PET-OMat-S (machine-learned potential) predicts that Pb3CdSnS5 (space group R3m) has a C44 of 27.80 GPa, a Poisson's ratio (Hill) of 0.337, a polycrystalline P-wave velocity of 3.532 km s⁻¹, an aggregate shear-wave velocity VS of 1.751 km s⁻¹ and a ΘD (elastic) of 199.2 K.